{"formula": "C40 NbSi2", "sg": "P6222", "xc": "RPBE + Boltzmann transport", "remark": "the same calculation in r2SCAN missed its lab check", "ρ_a(373 K), phonon-limited [uOhm cm]": 58.5, "ρ_ph along the c axis at 373 K [uOhm cm]": 32.3, "direction-averaged phonon-limited resistivity at 373 K [uOhm cm]": 46.1}
{"formula": "Mg2Rh", "sg": "I4/mmm, No. 139", "xc": "r2SCAN + Boltzmann transport", "remark": "this method missed its lab check", "ρ_a(373 K), phonon-limited [uOhm cm]": 8.76, "ρ_ph along the c axis at 373 K [uOhm cm]": 6.18, "direction-averaged phonon-limited resistivity at 373 K [uOhm cm]": 7.69}
{"formula": "HfCo2Si2", "sg": "I4/mmm", "xc": "RPBE + Boltzmann transport", "remark": "the same calculation in r2SCAN missed its lab check", "ρ_a(373 K), phonon-limited [uOhm cm]": 27.6, "ρ_ph along the c axis at 373 K [uOhm cm]": 11.2, "direction-averaged phonon-limited resistivity at 373 K [uOhm cm]": 18.5}
{"formula": "δ-AuSn", "xc": "r2SCAN + spin-orbit coupling + Boltzmann transport", "remark": "the same calculation in r2SCAN missed its lab check", "ρ_a(373 K), phonon-limited [uOhm cm]": 14.8, "ρ_ph along the c axis at 373 K [uOhm cm]": 20.5, "direction-averaged phonon-limited resistivity at 373 K [uOhm cm]": 16.3}
{"formula": "Al8Mo3", "sg": "C2/m, No. 12", "xc": "r2SCAN + spin-orbit coupling + Boltzmann transport", "remark": "the same calculation in r2SCAN missed its lab check; it has a gap in HSE06, so may be no metal", "phonon-limited resistivity at 373 K, xx component, along a [uOhm cm]": 213, "ρ_yy at 373 K (phonon-limited, along b) [uOhm cm]": 446, "ρ_zz at 373 K (phonon-limited) [uOhm cm]": 209, "phonon-limited resistivity at 373 K, xz component [uOhm cm]": -51.4, "direction-averaged phonon-limited resistivity at 373 K [uOhm cm]": 244}
{"formula": "MoPt", "sg": "Pmma, No. 51", "xc": "r2SCAN + Boltzmann transport", "remark": "this method missed its lab check", "ρ_a(373 K), phonon-limited [uOhm cm]": 20.4, "ρ_ph along the b axis at 373 K [uOhm cm]": 17.8, "ρ_ph along the c axis at 373 K [uOhm cm]": 40.9, "direction-averaged phonon-limited resistivity at 373 K [uOhm cm]": 23.1}
{"formula": "Pt5AgSi", "sg": "P4/mmm, No. 123", "xc": "RPBE + Boltzmann transport", "remark": "the same calculation in r2SCAN missed its lab check", "ρ_a(373 K), phonon-limited [uOhm cm]": 17.9, "ρ_ph along the c axis at 373 K [uOhm cm]": 22.4, "direction-averaged phonon-limited resistivity at 373 K [uOhm cm]": 19.2}
{"formula": "Pd5AgP", "sg": "P4/mmm, No. 123", "xc": "r2SCAN + spin-orbit coupling + Boltzmann transport", "remark": "the same calculation in r2SCAN missed its lab check", "ρ_a(373 K), phonon-limited [uOhm cm]": 12.1, "ρ_ph along the c axis at 373 K [uOhm cm]": 14.3, "direction-averaged phonon-limited resistivity at 373 K [uOhm cm]": 12.8}
{"formula": "ScOs2", "sg": "P63/mmc", "xc": "r2SCAN + Boltzmann transport", "remark": "this method missed its lab check; the mean free path is too short for Boltzmann transport to be reliable", "ρ_a(373 K), phonon-limited [uOhm cm]": 132, "ρ_ph along the c axis at 373 K [uOhm cm]": 46.8, "direction-averaged phonon-limited resistivity at 373 K [uOhm cm]": 82.3}
{"formula": "hexagonal NbB2", "xc": "PBEsol + Boltzmann transport", "remark": "the same calculation in r2SCAN missed its lab check", "ρ_a(373 K), phonon-limited [uOhm cm]": 11.6, "ρ_ph along the c axis at 373 K [uOhm cm]": 11.2, "direction-averaged phonon-limited resistivity at 373 K [uOhm cm]": 11.4}
{"formula": "MoIr3", "sg": "P63/mmc", "xc": "r2SCAN + spin-orbit coupling + Boltzmann transport", "remark": "the same calculation in r2SCAN missed its lab check", "ρ_a(373 K), phonon-limited [uOhm cm]": 22.9, "ρ_ph along the c axis at 373 K [uOhm cm]": 21.3, "direction-averaged phonon-limited resistivity at 373 K [uOhm cm]": 22.3}
{"formula": "YNi2Ge2", "sg": "I4/mmm", "xc": "RPBE + Boltzmann transport", "remark": "the same calculation in r2SCAN missed its lab check", "ρ_a(373 K), phonon-limited [uOhm cm]": 41.3, "ρ_ph along the c axis at 373 K [uOhm cm]": 21.4, "direction-averaged phonon-limited resistivity at 373 K [uOhm cm]": 31.5}
{"formula": "LuRh3B2", "sg": "P6/mmm, No. 191", "xc": "r2SCAN + Boltzmann transport", "remark": "this method missed its lab check; the mean free path is too short for Boltzmann transport to be reliable", "ρ_a(373 K), phonon-limited [uOhm cm]": 114, "ρ_ph along the c axis at 373 K [uOhm cm]": 20.6, "direction-averaged phonon-limited resistivity at 373 K [uOhm cm]": 45.4}
{"formula": "γ2′-AuCd", "xc": "PBEsol + Boltzmann transport", "remark": "the same calculation in r2SCAN missed its lab check", "ρ_a(373 K), phonon-limited [uOhm cm]": 6.67, "ρ_ph along the b axis at 373 K [uOhm cm]": 8.19, "ρ_ph along the c axis at 373 K [uOhm cm]": 8.13, "direction-averaged phonon-limited resistivity at 373 K [uOhm cm]": 7.59}
{"formula": "AlB2-type VB2", "xc": "r2SCAN + Boltzmann transport", "remark": "this method missed its lab check", "ρ_a(373 K), phonon-limited [uOhm cm]": 12.7, "ρ_ph along the c axis at 373 K [uOhm cm]": 8.95, "direction-averaged phonon-limited resistivity at 373 K [uOhm cm]": 11.1}
{"formula": "SrAg5", "sg": "P6/mmm, No. 191", "xc": "r2SCAN + spin-orbit coupling + Boltzmann transport", "remark": "the same calculation in r2SCAN missed its lab check", "ρ_a(373 K), phonon-limited [uOhm cm]": 13.3, "ρ_ph along the c axis at 373 K [uOhm cm]": 6.01, "direction-averaged phonon-limited resistivity at 373 K [uOhm cm]": 9.46}
{"formula": "Mo2CoB2", "sg": "Immm, No. 71", "xc": "PBEsol + Boltzmann transport", "remark": "the same calculation in r2SCAN missed its lab check", "ρ_a(373 K), phonon-limited [uOhm cm]": 25.8, "ρ_ph along the b axis at 373 K [uOhm cm]": 20.1, "ρ_ph along the c axis at 373 K [uOhm cm]": 33.2, "direction-averaged phonon-limited resistivity at 373 K [uOhm cm]": 25.3}
{"formula": "LuOs2Si2", "sg": "I4/mmm, No. 139", "xc": "r2SCAN + Boltzmann transport", "remark": "this method missed its lab check", "ρ_a(373 K), phonon-limited [uOhm cm]": 28.0, "ρ_ph along the c axis at 373 K [uOhm cm]": 22.6, "direction-averaged phonon-limited resistivity at 373 K [uOhm cm]": 25.9}
{"formula": "L10 PdZn", "sg": "P4/mmm, No. 123", "xc": "r2SCAN + Boltzmann transport", "remark": "this method missed its lab check", "ρ_a(373 K), phonon-limited [uOhm cm]": 6.30, "ρ_ph along the c axis at 373 K [uOhm cm]": 3.35, "direction-averaged phonon-limited resistivity at 373 K [uOhm cm]": 4.87}
{"formula": "ScGe2", "sg": "Cmcm", "xc": "RPBE + Boltzmann transport", "remark": "the same calculation in r2SCAN missed its lab check", "ρ_a(373 K), phonon-limited [uOhm cm]": 27.0, "ρ_ph along the b axis at 373 K [uOhm cm]": 37.7, "ρ_ph along the c axis at 373 K [uOhm cm]": 18.1, "direction-averaged phonon-limited resistivity at 373 K [uOhm cm]": 25.2}
{"formula": "face-centered tetragonal In", "xc": "r2SCAN + spin-orbit coupling + Boltzmann transport", "ρ_a(373 K), phonon-limited [uOhm cm]": 13.0, "ρ_ph along the c axis at 373 K [uOhm cm]": 14.0, "direction-averaged phonon-limited resistivity at 373 K [uOhm cm]": 13.3}
{"formula": "LuNi4B", "sg": "P6/mmm, No. 191", "xc": "RPBE + Boltzmann transport", "remark": "the same calculation in r2SCAN missed its lab check", "ρ_a(373 K), phonon-limited [uOhm cm]": 35.2, "ρ_ph along the c axis at 373 K [uOhm cm]": 13.7, "direction-averaged phonon-limited resistivity at 373 K [uOhm cm]": 23.1}
{"formula": "Mg2Ni3P", "sg": "R-3m", "xc": "PBEsol + Boltzmann transport", "remark": "the same calculation in r2SCAN missed its lab check", "ρ_a(373 K), phonon-limited [uOhm cm]": 32.2, "ρ_ph along the c axis at 373 K [uOhm cm]": 11.5, "direction-averaged phonon-limited resistivity at 373 K [uOhm cm]": 20.1}
{"formula": "Li5Ni3N3", "sg": "P-62m, No. 189", "xc": "r2SCAN + Boltzmann transport", "remark": "this method missed its lab check", "ρ_a(373 K), phonon-limited [uOhm cm]": 70.2, "ρ_ph along the c axis at 373 K [uOhm cm]": 1.27, "direction-averaged phonon-limited resistivity at 373 K [uOhm cm]": 3.68}